DFT results

When a neutral hafnium-site vacancy (site 1 of 3) in monoclinic Hf<sub>5</sub>Ti<sub>2</sub>C<sub>7</sub> [C2/m] (42-atom cell) is calculated with PBEsol, the density of states within about 0.4 eV of the Fermi level is 0.266 states/eV per atom.
When nickel-site manganese in orthorhombic YNiIn<sub>2</sub> [Cmcm] (1 in 8) is calculated with r²SCAN, the lattice constant a is 4.355 Å, the lattice constant b is 10.54 Å, the lattice constant c is 7.271 Å, the mean distance from the doped site to its 9 nearest neighbours is 2.908 Å and the change in volume per atom is 1.294 %.
When a neutral selenium-site vacancy in rhombohedral MgPb<sub>3</sub>S<sub>3</sub>Se [R3m] (32-atom cell) is calculated with HSE06, the calculated widest gap near the Fermi level is 0.698 eV and the calculated gap between filled and empty levels is 0.698 eV.
We ran LDA on a film with its surfaces parallel to the (100) planes of MnAl (about 8 Å thick (on the ordered crystal's own axes)) and found that its work function is 4.86 eV.
We ran HSE06 on the (110) facet of tetragonal WIr<sub>2</sub>Ga [P4/mmm] (6.0 Å film) (remark: doubtful: it includes the strain energy of another functional's geometry) and found that its surface energy is 2.90 J/m2.
When a neutral zirconium-site vacancy (site 3 of 3) in monoclinic Zr<sub>3</sub>Ta<sub>5</sub>C<sub>8</sub> [Cm] (48-atom cell, from the pure elements) is calculated with PBEsol, the formation energy is 7.75 eV.
We ran HSE06 on the (010) facet of monoclinic Mg<sub>2</sub>Cd<sub>2</sub>STe<sub>3</sub> [Cm] (6.7 Å film) and found that its mean distance to the nearest neighbour is 2.612 Å, its distance between the film's outermost nuclei is 5.022 Å and its shortest distance between two atoms is 2.434 Å.
We ran HSE06 on a neutral N interstitial in ScHf3N2 [P-3m1] (36-atom cell, from the pure elements) (remark: doubtful: it includes the strain energy of another functional's geometry) and found that its formation energy is -3.69 eV.
When neutral interstitial hydrogen in rhombohedral Nb<sub>7</sub>Rh [R-3m] (32-atom cell, Nb-rich) is calculated with HSE06 (remark: doubtful: it includes the strain energy of another functional's geometry), the formation energy is -0.37 eV.
When the (010) facet of orthorhombic Ta<sub>2</sub>Au [Fmmm] (10.6 Å film) is calculated with HSE06 (remark: doubtful: it includes the strain energy of another functional's geometry), the surface energy is 2.32 J/m2.
When Ga2Al3N2P3 [P1] is calculated with LDA, the calculated gap between filled and empty levels is 0.021 eV.
We ran PET-OMat-S (machine-learned potential) on a neutral cobalt-site vacancy in hexagonal W<sub>2</sub>Ru<sub>3</sub>Co<sub>3</sub> [P-6m2] (24-atom cell, from the pure elements) and found that its formation energy is 2.38 eV.
When cubic CsRbHgTe [F-43m] is calculated with r²SCAN, the lattice constant a is 8.825 Å.
We ran PBEsol on barium-site rubidium (site 1 of 2) in orthorhombic Ba<sub>4</sub>GaTaO<sub>8</sub> [Cmmm] (8.33% Rb) and found that its calculated widest gap near the Fermi level is 3.491 eV and its calculated gap between filled and empty levels is 0.000 eV.
When neutral interstitial helium in trigonal W<sub>3</sub>MoSe<sub>2</sub>Te<sub>6</sub> [P3m1] (36-atom cell) is calculated with rev-vdW-DF2, the calculated widest gap near the Fermi level is 0.423 eV and the calculated gap between filled and empty levels is 0.423 eV.
We ran HSE06 on the (110) facet of tetragonal Ta<sub>5</sub>Ru<sub>3</sub> [P4/mmm] (9.0 Å film) and found that its work function is 4.43 eV.
When monoclinic CsHgBrI<sub>2</sub> [P2<sub>1</sub>/m] is calculated with r²SCAN, the formation energy is -1.17 eV/atom.
When orthorhombic Sc<sub>2</sub>Nb<sub>2</sub>BiAs [Cmcm] is calculated with SevenNet-l3i5 (machine-learned potential), the transverse speed of sound in a polycrystal is 1.796 km/s and the elastic Debye temperature is 219.0 K.
We ran BLYP on tungsten-site aluminum in C40 WSi<sub>2</sub> (1 in 9) (remark: doubtful: it includes the strain energy of another functional's geometry) and found that its substitution energy is 2.50 eV.
We ran LDA on Sc substituting for V (12-fold site) in V3B2 [P4/mbm] (1 in 18) and found that its density of states within about 0.4 eV of the Fermi level is 0.482 states/eV per atom.
We ran LDA on As substituting for S (next to 1 Ti and 2 Zr) in a sheet of Zr3TiS8 (1 in 24) (remark: doubtful: it includes the strain energy of another functional's geometry) and found that its substitution energy is 2.69 eV.
When the (101) facet of tetragonal Nb<sub>2</sub>Cu [I4/mcm] (7.6 Å film) is calculated with v2-sregTM, the density of states within about 0.2 eV of the Fermi level is 1.270 states/eV per atom.
We ran PBEsol on tetragonal CdZn<sub>3</sub>Se<sub>4</sub> [I-42m] and found that its bulk modulus is 62 GPa.
We ran r²SCAN on Cs substituting for Ba (7-fold site) in Ba2MgAs2 [Cmc21] (1 in 12) and found that its substitution energy is 2.81 eV.